Computed values

formula; theory; remark; result
O vacancy that has trapped two H in amorphous In–Zn oxide of composition In:Zn = 1:3; r²SCAN; "a learned potential made the glass; not checked against measurements"; "σ(ΔE) over sites per H for vacancy filling from H2(g), q_empty = 0, q_filled = 0, EF = E_CBM 0.24 eV; σ(ΔE) over sites per H for vacancy filling from H2(g), q_empty = +2, q_filled = 0, EF = E_CBM 0.36 eV"
an O vacancy holding one H in amorphous In-Ga oxide (In:Ga = 2:1); DD-PBE0; "a learned potential made the glass; not checked against measurements"; "σ(ΔE) over sites per H for vacancy filling from H2(g), q_empty = 0, q_filled = +1, EF = E_CBM 0.22 eV; σ(ΔE) over sites per H for vacancy filling from H2(g), q_empty = +2, q_filled = +1, EF = E_CBM 0.53 eV"
H-occupied O vacancy in amorphous In-Ga oxide with In:Ga = 1:5; r²SCAN; "a learned potential made the glass; not checked against measurements"; "σ(ΔE) over sites per H for vacancy filling from H2(g), q_empty = 0, q_filled = +1, EF = E_CBM 0.35 eV; σ(ΔE) over sites per H for vacancy filling from H2(g), q_empty = +2, q_filled = +1, EF = E_CBM 0.59 eV"
2H-filled V_O in a-InGaZnO4 (cooled at 3 K/ps); DD-PBE0; "a learned potential made the glass; not checked against measurements"; "σ(ΔE) over sites per H for vacancy filling from H2(g), q_empty = 0, q_filled = 0, EF = E_CBM 0.25 eV; σ(ΔE) over sites per H for vacancy filling from H2(g), q_empty = +2, q_filled = 0, EF = E_CBM 0.41 eV"
an O vacancy holding two H in amorphous In-Ga oxide (In:Ga = 3:1); r²SCAN; "a learned potential made the glass; not checked against measurements"; "σ(ΔE) over sites per H for vacancy filling from H2(g), q_empty = 0, q_filled = 0, EF = E_CBM 0.06 eV; σ(ΔE) over sites per H for vacancy filling from H2(g), q_empty = +2, q_filled = 0, EF = E_CBM 0.32 eV"
V_O+2H complex in a-InGaZnO (In:Ga:Zn = 1:2:1); DD-PBE0; "a learned potential made the glass; not checked against measurements"; "σ(ΔE) over sites per H for vacancy filling from H2(g), q_empty = 0, q_filled = 0, EF = E_CBM 0.13 eV; σ(ΔE) over sites per H for vacancy filling from H2(g), q_empty = +2, q_filled = 0, EF = E_CBM 0.27 eV"
one H atom captured in an O vacancy in a-InGaZnO_x (In:Ga:Zn = 3:1:2); DD-PBE0; "a learned potential made the glass; not checked against measurements"; "σ(ΔE) over sites per H for vacancy filling from H2(g), q_empty = 0, q_filled = +1, EF = E_CBM 0.48 eV; σ(ΔE) over sites per H for vacancy filling from H2(g), q_empty = +2, q_filled = +1, EF = E_CBM 0.48 eV"
an O vacancy holding two H in amorphous In-Ga-Zn oxide (In:Ga:Zn = 5:1:6); HSE06; "a learned potential made the glass; not checked against measurements"; "σ(ΔE) over sites per H for vacancy filling from H2(g), q_empty = 0, q_filled = 0, EF = E_CBM 0.20 eV; σ(ΔE) over sites per H for vacancy filling from H2(g), q_empty = +2, q_filled = 0, EF = E_CBM 0.17 eV"